Formula; Space group; Case; Theory; Remark; Result
NbBiSi2; P6_3mc, no. 186; -; r²SCAN+D3(BJ); -; average DOS within approximately ±0.2 eV of the Fermi level 0.423 states/eV per atom
Zn3Ag; P-6m2, no. 187; +1.2% equibiaxial strain in (0001); DFT (PBE); doubtful; "average DOS within approximately ±0.2 eV of the Fermi level 0.224 states/eV per atom; average electron speed at the Fermi level 11.77 10⁵ m/s; E(ε) − E(0) 1.152 meV/atom; mean in-plane normal stress in the tension-positive convention 1.402 GPa"